Within r²SCAN, CrBaS₃ (Cm) is found to have a product of resistivity and electron mean free path along the least favourable axis of 118 ×10⁻¹⁶ Ω m² and a degree of spin polarization of the current of 75 %.
Within r²SCAN, Nb₃NiSe₆ (P6₃22) is found to have a product of resistivity and electron mean free path along the least favourable axis of 267 ×10⁻¹⁶ Ω m².
RhNiLaGe₂ (P4/nmm) was studied in r²SCAN, where its product of resistivity and electron mean free path along the least favourable axis equals 66.6 ×10⁻¹⁶ Ω m².
Y₃O (P6₃22) was studied in r²SCAN, where its product of resistivity and electron mean free path along the least favourable axis equals 58.7 ×10⁻¹⁶ Ω m².
Ti2Co3Sn (P-3m1) was studied in r²SCAN, where its product of resistivity and electron mean free path along the least favourable axis equals 49.8 ×10⁻¹⁶ Ω m² and its degree of spin polarization of the current equals 100 %.
RuFe (P4/mmm) was studied in r²SCAN, where its product of resistivity and electron mean free path along the least favourable axis equals 33.6 ×10⁻¹⁶ Ω m².
Within r²SCAN, AuCuCa₂P₂ (P6̄m2) is found to have a product of resistivity and electron mean free path along the least favourable axis of 265 ×10⁻¹⁶ Ω m².
SnCa₈Ge₂ (C2/m) was studied in r²SCAN, where its product of resistivity and electron mean free path along the least favourable axis equals 102 ×10⁻¹⁶ Ω m² and its degree of spin polarization of the current equals 13 %.
Within r²SCAN, ZnHf₂Si (P2₁/m) is found to have a product of resistivity and electron mean free path along the least favourable axis of 35.5 ×10⁻¹⁶ Ω m².
Au₃Sr₃Ba (Cmcm) was studied in r²SCAN, where its product of resistivity and electron mean free path along the least favourable axis equals 49.1 ×10⁻¹⁶ Ω m².
Within r²SCAN, Pd₃IrSr₂Ge₄ (P4̄m2) is found to have a product of resistivity and electron mean free path along the least favourable axis of 67.5 ×10⁻¹⁶ Ω m².
Within r²SCAN, ZrMgSc₁₄ (Amm2) is found to have a product of resistivity and electron mean free path along the least favourable axis of 70.6 ×10⁻¹⁶ Ω m² and a degree of spin polarization of the current of 30 %.
Within r²SCAN, Ca2TaPt4Ga3 (P-4m2) is found to have a product of resistivity and electron mean free path along the least favourable axis of 107 ×10⁻¹⁶ Ω m².
Within r²SCAN, Zn₂Ni₂La (I4/mmm) is found to have a product of resistivity and electron mean free path along the least favourable axis of 17.7 ×10⁻¹⁶ Ω m².
Within r²SCAN, InAg₂Ca₂ (Immm) is found to have a product of resistivity and electron mean free path along the least favourable axis of 28.0 ×10⁻¹⁶ Ω m².
CrMoNb₂ (Imma) was studied in r²SCAN, where its product of resistivity and electron mean free path along the least favourable axis equals 13.7 ×10⁻¹⁶ Ω m² and its degree of spin polarization of the current equals -5 %.
Within r²SCAN, In₂AuRh₂ (P4/mbm) is found to have a product of resistivity and electron mean free path along the least favourable axis of 16.7 ×10⁻¹⁶ Ω m².
Ga₆Au₃La₂ (P6̄2m) was studied in r²SCAN, where its product of resistivity and electron mean free path along the least favourable axis equals 33.0 ×10⁻¹⁶ Ω m².
Within r²SCAN, Sn₂Ni₂Y₃ (Immm) is found to have a product of resistivity and electron mean free path along the least favourable axis of 67.0 ×10⁻¹⁶ Ω m².
GaNi₆Fe₂ (C2/m) was studied in r²SCAN, where its product of resistivity and electron mean free path along the least favourable axis equals 12.2 ×10⁻¹⁶ Ω m² and its degree of spin polarization of the current equals 85 %.
Pd₅SiSb (P4/mmm) was studied in r²SCAN, where its product of resistivity and electron mean free path along the least favourable axis equals 16.8 ×10⁻¹⁶ Ω m².
ZrMgSc₂N (P4/mmm) was studied in r²SCAN, where its product of resistivity and electron mean free path along the least favourable axis equals 27.0 ×10⁻¹⁶ Ω m².
Cu3Au (Pmmn) was studied in r²SCAN, where its product of resistivity and electron mean free path along the least favourable axis equals 9.68 ×10⁻¹⁶ Ω m².
AuMg₃Ca (P2₁/m) was studied in r²SCAN, where its product of resistivity and electron mean free path along the least favourable axis equals 18.8 ×10⁻¹⁶ Ω m².